Formula; Symmetry; System; Method; Result
Ru3GeSi2; P4/mmm, #123; -; r²SCAN; volume per atom 12.8 Å3/atom
La2Y2TeSe3At4; Cm, #8; -; r2SCAN+D3(BJ); volume per atom 38.1 Å3/atom
SiGe4C; Cm, #8; -; HSE; volume per atom 18.2 Å3/atom
ZrTa2C; Cmmm, #65; under biaxial strain of +1% in the (001) plane; vdW-DF-cx; computed energy band gap 0.00 eV
TaWMo2C4; Pmm2, #25; -; r²SCAN; "λe-ph 0.340; 300 K electron mean free path 7.843 nm"
ScNbV4; F-43m, #216; -; PET-OMAD-S (machine-learned potential); ΔEf 0.09 eV atom⁻¹
Ti6In2N; Fm-3m, #225; -; rev-vdW-DF2; ΔEf -0.60 eV atom⁻¹
TaNbBi2; Pmm2, #25; under biaxial strain of +2% in the (010) plane; PET-MAD-S 1.6 (machine-learned potential); "energy difference ΔE with respect to the unstrained lattice 8.679 meV/atom; direction-averaged in-plane stress σip (positive for tension) 2.937 GPa"